Simulation summary

With r2SCAN on r2SCAN+rVV10 geometries, we obtain for an O atom (bonded to O, and to 2 Ir of the surface) of intact adsorbed O2 on (111) surface of iridium with 25% of its fcc hollows occupied by oxygen in a 2×2 superstructure (at a coverage of 0.98/nm²) a Bader charge of O (ground state) of -0.38 e, a Bader charge of O (with the core hole, counting its charge) of -0.33 e and an adsorbate's gain of Bader electrons with the core hole (which overstates the charge transfer) of 0.86.

With PBEsol + Boltzmann transport with a constant relaxation time, we obtain for tetragonal VHfSi (P4/nmm, tetragonal) (r2SCAN lattice parameters and atomic positions) (remark: the same calculation in r2SCAN missed its lab check on Hall coefficients for a constant mean free path; so anisotropic that a polycrystal's value can lie far from the mean) an ordinary weak-field Hall coefficient at 295 K (negative if electron-like) (field along a) of 3.71 ×10⁻¹⁰ m³/C, an ordinary weak-field Hall coefficient at 295 K (negative if electron-like) (field along c) of 0.419 ×10⁻¹⁰ m³/C and an ordinary weak-field Hall coefficient at 295 K (negative if electron-like) (averaged over directions) of 2.61 ×10⁻¹⁰ m³/C.

Calculations on the etch step (*O)2(*SiH)SiF + HF(g) → (*O)2SiF2 + *SiH2 (HF breaking the Si-Si dimer bond; O inserted in two of its back bonds) on (2×1) Si(100) with H on every dimer atom, one each (periodic surface cell, 1.18 nm² in area) with transition-state theory on ωB97M-V//r2SCAN+rVV10 (remark: r2SCAN+rVV10 missed its lab check on barriers) yield a log10 of the rate of crossing the barrier in s⁻¹ (from the gas at 1 Torr, per free site, 25 °C) of -21.0, a log10 of the rate of crossing the barrier in s⁻¹ (from the gas at 1 Torr, per free site, 250 °C) of -10.7, a log10 of the rate of crossing the barrier in s⁻¹ (from the gas at 1 Torr, per free site, 600 °C) of -5.2, a log10 of the rate constant of crossing the barrier in s⁻¹ (from the adsorbed state, 25 °C) of -15.7 and a log10 of the rate constant of crossing the barrier in s⁻¹ (from the adsorbed state, 250 °C) of -3.9.

With rev-vdW-DF2, we obtain for CH3NCH2 adsorbed on the Al-terminated Al3Ta(110) surface a zero-point energy change on adsorption of 0.05 eV, a net Bader charge on the adsorbate of -1.43 e, a work function change on adsorption (one adsorbate per 1.4 nm²) of -0.22 eV and a highest harmonic wavenumber of the adsorbate of 2990 cm-1.

Calculations on B2 on CsCl-type RuSi(110) terminated by both Ru and Si with rev-vdW-DF2 yield a shortest bond from adsorbate B to surface Si of 1.98 Å, a shortest bond from adsorbate B to surface Ru of 2.03 Å and a B-B bond length within the adsorbate of 1.68 Å.

With r2SCAN with half a core hole, we obtain for an O atom (neighbours In at 2.14 Å (which has 5 O), In at 2.18 Å (6 O), In at 2.29 Å (4 O), In at 2.34 Å (6 O); 2.76 Å from the defect) at an O vacancy (charge 0; the missing O was bonded to 3 In; nearest metals In at 1.7 Å, In at 2.0 Å, In at 2.1 Å, In at 3.7 Å and In at 3.7 Å) in amorphous In-Ga-O with In:Ga = 3:1 (remark: such values missed their lab check; a learned potential made the glass; the structure isn't a minimum in HSE06; it may ionize in a larger cell) a shift of the onset of the O K-edge absorption (relative to the same atom without the defect) of -0.20 eV and a shift of the centroid of the O K-edge absorption (relative to the same atom without the defect) of -0.13 eV.

With hybrid DFT (HSE06), we obtain for a Ni-for-W substitution in 2H-WSe2 (remark: this method missed its lab check on levels) a zero phonon line (electron capture at charge 0) of 0.84 eV, a relaxation energy (electron capture at charge 0) of 0.06 eV, an emission peak if radiative (electron capture at charge 0) of 0.77 eV and an emission width at 300 K (electron capture at charge 0) of 0.13 eV.

Calculations on an O atom (in ClMoO2; bonded to Mo, and to Y of the surface) of reacted MoO2Cl2 (split into ClMoO2 (on O and Y) and Cl (on Y)) on C-type (bixbyite) Y2O3(111) without adsorbates (at a coverage of 0.52/nm²) with r2SCAN ΔSCF on r2SCAN+rVV10 geometries (remark: not checked against measurements; other products may be lower; less sure, as electrons probably drifted into a level that the hole pulls down) yield a core-level O 1s binding-energy shift (relative to O bonded to Mo in gaseous MoO2Cl2) of -3.52 eV and a final-state (screening) part of the O 1s shift (relative to O bonded to Mo in gaseous MoO2Cl2) of -1.45 eV.